Simulation summary

formula & system & theory & remark & isotropic C-13 hyperfine coupling of the atom with the most spin (charge state -1) [MHz] \\
\hline
interstitial O near SiO$_2$ on the (0001) and (000-1) faces of 4H-SiC & 0.6 Å into the amorphous SiO2 from interface 2, the C face, (000-1), of 4H-SiC against SiO2, bonded to 1 C + 2 Si at charge +2, bonded to 2 Si at charge -2 & hybrid DFT (HSE06) & one site in one model; this method missed its lab check & 102.5 \\